According to r2SCAN+rVV10, an unsupported 4-cation-layer (111) slab cleaved from ferroelectric o-Hf0.5Zr0.5O2 (Pca21) (spontaneous polarization along c, Hf/Zr/Hf/Zr plane sequence, 4 H2O/45 Å² adsorbed on each face, 1 H⁺/45 Å² shifted from the + face to the − face) (remark: not checked against measurements) has a mean distance from OH to its 2 neighboring cations at the surface with negative polarization charge of 2.21 angstrom, an avg. Bader partial charge of OH (bound to 2 cations, negative polar surface) of -0.70 e, a mean Bader charge of H2O bound to no cations (at the polarization's negative face) of -0.02 e, a mean metal–H2O distance for H2O bonded to 1 metal atom at the negative polar face of 2.32 angstrom and an average Bader charge of H2O coordinated to 1 cation on the negatively polarized surface of 0.01 e.